| compound | space group | case | method | remark | result |
|---|---|---|---|---|---|
| initially bare amorphous HfO₂, with O replaced by 2 Br at 0.8 per nm² | - | recoil ejection of HfBr from the surface, HfBr kicked as a unit along the outward surface normal, shared ligands included, bound by 5 Hf-O and 1 Br-Hf bonds, Hf 1.65 Å below the topmost atom, 1.19 nm² supercell, T = 0 K | r²SCAN | a learned potential made the glass | mean length of its Hf-O bonds to the surface (before the kick) 2.10 Å; length of its Br-Hf bond to the surface (before the kick) 2.80 Å; Hf-Br bond length within the group (before the kick) 2.70 Å; total Bader charge of the group (before the kick) 1.89 e; Bader charge of the kicked Hf (before the kick) 2.53 e; mean Bader charge of the Hf bonded to it (before the kick) 2.61 e |
| amorphous In-Zn mixed oxide with a molar In-to-Zn ratio of 1:1 | - | O atom (neighbours Zn at 1.95 Å (which has 4 O), Zn at 1.96 Å (4 O), In at 2.10 Å (3 O), In at 2.51 Å (5 O); 2.86 Å from the defect) at an O vacancy (charge 0; the missing O was bonded to 1 In and 2 Zn; nearest metals In at 1.2 Å, Zn at 1.8 Å, Zn at 1.8 Å, In at 3.4 Å and Zn at 3.5 Å) | HSE06 on r²SCAN geometries | such values missed their lab check; a learned potential made the glass; the sign means little, as η is near 1 | quadrupole coupling C_Q of ¹⁷O -2.43 MHz; field-gradient asymmetry η 0.99 |
| O on N's site with added H near the interface of Al2O3 on GaN(0001) | - | 0.9 Å into the GaN from interface 1, the Ga face, (0001), of GaN against Al2O3 | HSE06 | one site in one model; not checked against measurements | binding energy (positive if bound) relative to interstitial H 5.1 Å into the GaN (Fermi level at the VBM of GaN) 0.82 eV; binding energy (positive if bound) relative to interstitial H 5.1 Å into the GaN (Fermi level at mid-gap of GaN) 0.82 eV; binding energy (positive if bound) relative to interstitial H 5.1 Å into the GaN (Fermi level at the CBM of GaN) 1.33 eV |
| amorphous SiO₂ surface with 4.1 OH groups per nm² | - | band of the antisymmetric deformation of CH3 bonded to N (2 modes per cell) at the reacting site after the step (O)2Hf(NEtMe)2* + H2O → (O)2Hf(NEtMe)(OH)* + HNEtMe (earlier: Hf(NEtMe)4 binds at O-H and loses NEtMe as HNEtMe, then the grafted group loses NEtMe as HNEtMe to another O-H), simulation cell of 1.5 nm² | r²SCAN+rVV10 | one small patch, and a learned potential made the glass; the product may have lower forms | share of the named motion in the band 77 % |
| fluorinated wurtzite ZnO(101̄0) slab, 11.9 F per nm² | - | Cl atom (in Cl2HSi; bonded to Si; Cl-Si 2.03 Å) of reacted SiHCl3 (split into Cl2HSi (on O) and Cl (on Zn)), 0.75 nm⁻² coverage | HSE06 ΔSCF on r²SCAN+rVV10 geometries | its lab check passed, but had no case like this; the surface is metastable, as it has a lower form; other products may be lower | core-level Cl 2p3/2 binding energy (from the vacuum level of the adsorbate-free surface, calibrated to one measured line) 206.82 eV |
| magnesium monoxide | Fm3̄m, no. 225 | substitutional vanadium impurity at the Mg site, 1 × 10^20 defects per cm^3, each with charge +1 and 2 unpaired electrons, no phonon scattering by free carriers | r²SCAN + T-matrix and Boltzmann transport | this method missed its lab check on dopants that give free carriers; the defect's scattering is probably a little low; leaves out scattering by the defect's spin or reorientation | lattice thermal conductivity at 300 K (with only the defect's force-constant change) 50.5 W/(m K) |
| CH₃CH₂I* dissociation to CH₂CH₂I* + H* on Cl/Mo(110) with 8.9 Cl atoms/nm² | - | A = 1.12 nm² | rev-vdW-DF2 | this method missed its lab check on clean surfaces' barriers; the barrier may be too high, as the path starts above the reactants' lowest state; the layer rearranges into a higher form than its reference, and a lower one may exist | activation barrier from the adsorbed reactant 1.73 eV; energy of the transition state relative to the gas-phase reactant 1.41 eV |
| CH₃O coadsorbed with EtCp on Ir(211) (EtCp preadsorbed at 1.6 nm⁻²) | - | A = 1.82 nm² | rev-vdW-DF2 | this method missed its lab check on clean surfaces | formation energy (against CH4(g), H2O(g) and H2(g)) 0.34 eV |
| the reaction H2* → 2 H* on Al-terminated RuAl(100) precovered with 14.9 Al per nm² | - | 1.07 nm² cell | RPBE//rev-vdW-DF2 | the layer is metastable | activation barrier from the adsorbed reactant 0.78 eV; reverse activation barrier from the separately adsorbed products 0.88 eV; energy of the transition state relative to the gas-phase reactant 0.80 eV; energy of the transition state less that on the clean surface, both relative to the gas -0.19 eV |
| sixth transition state in the aqueous cleavage of the Si-N bond of Si(NH2)2F-N(SiH3)2 (a cluster model of silicon nitride) by water (helped by NH3) | - | 3 further explicit waters, etchant at 1 mol/L, associative path; at this point: H transfer | ωB97M-V/SMD//B3LYP-D4 | - | Si-N Wiberg bond order (bond to the leaving group) 0.47; intrinsic atomic orbital charge on the central Si 1.80 e; intrinsic atomic orbital charge on the leaving N -1.16 e |
| graphene (free-standing) with a divacancy whose 4 rim atoms are O instead of C, plus one Se atom | - | - | HSE06-D3(BJ) on r²SCAN+rVV10 geometries | r2SCAN+rVV10 missed the one such barrier measured; bonds of the sheet break open; partly strain, at r2SCAN+rVV10's lattice constant | energy relative to the free atom (at the transition state for passing through) 1.04 eV |
| antipolar Pbca-HfO₂ with 3.12% of the host cations replaced by strontium and 1.56% of the oxygen sites left vacant to compensate | - | +2% biaxial strain relative to the polar phase's (001) plane, lowest-energy orientation for this phase, one Hf₃₁SrO₆₃ SQS cell | HSE06 on r²SCAN+rVV10 geometries | not checked against measurements | energy relative to the polar Pca21 film -21.2 meV per formula unit |
| near-interface V_Si in the HfO₂/SiO₂/Si(001) gate stack | - | depth 3.0 Å in the Si, upper (001) face against SiO₂, interface 1 | TASK | one site in one model; a nearby site is lower; a lower state of another sort isn't counted; the same calculation in HSE06 missed its lab check | transition level above valence band of Si (0/-1) 0.55 eV; transition level above valence band of Si (-1/-2) 0.68 eV |
| gaseous MoCl5(NMe3) | - | name: pentachloro(trimethylamine)molybdenum | G0W0@ωB97X-D3(BJ)//ωB97X-D3(BJ) | not checked against measurements | binding energy of occupied level 7 (counted from the highest, with levels of like energy grouped) 11.2 eV; binding energy of occupied level 8 (counted from the highest, with levels of like energy grouped) 12.1 eV; binding energy of occupied level 9 (counted from the highest, with levels of like energy grouped) 12.4 eV; binding energy of occupied level 10 (counted from the highest, with levels of like energy grouped) 12.7 eV; binding energy of occupied level 11 (counted from the highest, with levels of like energy grouped) 13.2 eV; binding energy of occupied level 12 (counted from the highest, with levels of like energy grouped) 13.3 eV |
| bilayer of MoSiGeN4 (N-Ge-N-Mo-N-Si-N from the bottom) on WSi2N4 in AbBcBbA BaAcAaB stacking | - | anion positions in capital letters, lowest plane first, strained to remove the lattice mismatch | LDA | not checked against measurements | interlayer spacing between the facing atomic planes 2.800 Å; electrostatic potential step (vacuum above minus below) 638.8 mV; interlayer shear mode of rigid layers 22.0 cm-1; interlayer breathing mode of rigid layers 28.5 cm-1 |
| gaseous GeCl4(py) | - | name: tetrachloro(pyridine)germanium | binary-encounter-Bethe (BEB) theory on G0W0 levels//ωB97X-D3(BJ) | not checked against measurements | total electron-impact ionization cross section at 100 eV 28.8 Å²; total electron-impact ionization cross section at 200 eV 22.4 Å²; total electron-impact ionization cross section at 500 eV 12.9 Å²; total electron-impact ionization cross section at 1000 eV 7.75 Å² |